DFT results

## bulk solid phase of HfF4 (space group C2/c), etch reaction HfF4(s) + 3 CH3OH(g) → HfF(OCH3)3(g) + 3 HF(g)
HSE06-D3(BJ)//r2SCAN+rVV10 results
remark: only r2SCAN+rVV10 has a lab check's verdict
ΔE_rxn per atom removed (overall reaction): 3.56 eV

## amorphous-phase AlF3, reaction Al* + 3 F* + PMe3(g) → Al vacancy + AlF3(PMe3)(g) at a top Al atom (originally bonded to 5 F), 1.39 nm² cell
ωB97M-V//r2SCAN+rVV10 results
remark: not checked against measurements; one site of one small amorphous model
ΔE_rxn per atom removed (overall reaction): 2.67 eV